First-principles data

crystal & space group & case & method & remark & result \\
\hline
NaTaN$_2$ & I$\bar{4}$2d, #122 & - & vdW-DF3-opt1 & doubtful & hole effective mass (harmonic mean over directions) 1.370 m0 \\
CuMnBiSe3 & P21/m & - & HLE16 & not the ground state & hole effective mass (harmonic mean over directions) 0.939 m0; largest local magnetic moment (spin contribution) 4.567 Bohr magnetons \\
ordered ScOCl$_{0.5}$Br$_{0.5}$ & Pmm2, #25 & nanosheet, 2-layer stack & r2SCAN+D3(BJ) & - & hole effective mass (harmonic mean over directions) 1.146 m0 \\
CrSeI & P21/m & sheet, 1 layer & r2SCAN+rVV10 & - & hole effective mass (harmonic mean over directions) 1.235 m0; largest local magnetic moment (spin contribution) 3.091 Bohr magnetons \\